HSE06+SOC gives hole transport in zinc(II) oxide (ZnO) (space group P3m1, No. 156) a Seebeck coefficient at 600 K (doping 1e+18 per cm³) of 744 μV/K, a Seebeck coefficient at 600 K (doping 1e+19 per cm³) of 546 μV/K, a Seebeck coefficient at 600 K (doping 1e+20 per cm³) of 350 μV/K and a Seebeck coefficient at 600 K (doping 1e+21 per cm³) of 166 μV/K.
r²SCAN gives La$_2$ZrO$_5$ (space group Pnma, No. 62) (at 300 K) a median free path (heat carriers) of 15 nm, a median speed (heat carriers) of 2.9 km/s and a median lifetime (heat carriers) of 5.1 ps.
r²SCAN gives CaY$_2$HfO$_6$ (space group R3, No. 146) (remark: signs depend on the cell's orientation) an electrons' part of the Pockels coefficient (r13) of -0.13 pm/V, an electrons' part of the Pockels coefficient (r11) of -0.18 pm/V, an electrons' part of the Pockels coefficient (r33) of 0.06 pm/V, an electrons' part of the Pockels coefficient (r51) of -0.14 pm/V, an electrons' part of the Pockels coefficient (r22) of 0.00 pm/V and an electrons' part of the Pockels coefficient (r41) of 0.00 pm/V.
r²SCAN predicts that alpha-KLuW has an electron Frohlich coupling of 5.14, an electron polaron binding of 346 meV and a mean longitudinal polar phonon of 63 meV.
r²SCAN predicts that hexagonal gallium sesquisulfide has a spontaneous polarisation of 62.4 μC/cm², a switching barrier upper bound of 116 meV/atom, a polar well depth upper bound of 28.7 meV/atom, an ideal switching field upper bound of 51.8 MV/cm and a non-polar reference's energy above the crystal of 28.7 meV/atom.
r²SCAN predicts that GaSi$_3$C$_3$N (space group Pm, No. 6) has a largest shear thickness coupling k2 of 0.5 %, a largest clamped film e31f of 0.27 C/m² and a largest harvesting figure of 0.8 GPa.
r2SCAN+SOC predicts that electrons as charge carriers in tantalum(V) oxide (Ta$_2$O$_5$) (space group C2/m, No. 12) has a highest power factor over relaxation time (300 K) of 11 ×10¹⁰ W/(m K² s), a highest power factor over relaxation time (600 K) of 35 ×10¹⁰ W/(m K² s) and a highest power factor over relaxation time (900 K) of 60 ×10¹⁰ W/(m K² s).
HSE06+SOC gives holes in Zr3N4 (space group Fd-3m) a Seebeck coefficient at 900 K (doping 1e+18 per cm³) of 773 μV/K, a Seebeck coefficient at 900 K (doping 1e+19 per cm³) of 575 μV/K, a Seebeck coefficient at 900 K (doping 1e+20 per cm³) of 378 μV/K and a Seebeck coefficient at 900 K (doping 1e+21 per cm³) of 191 μV/K.